First-principles data

| crystal | symmetry | functional | result |
|---|---|---|---|
| TiGe₃O₈ | C2 | DFT-HSE06 | theoretical least direct gap 5.91 eV; theoretical band gap with spin-orbit coupling 5.91 eV; density 3.13 g/cm³; energy above competing phases 36 meV/atom |
| Fe3Co2As4 | Cm | DFT-r2SCAN | bulk modulus 90 GPa |
| La4W6O23F | P-1 | DFT-HSE06 | formation energy -2.7 eV/atom |
| RbAc6P5Te2 | P63/mmc | the study of doping limits (r2SCAN, against HSE06's band edges) | n-type doping limit below the conduction-band bottom -1.44 eV; p-type doping limit above the valence-band top 0.77 eV |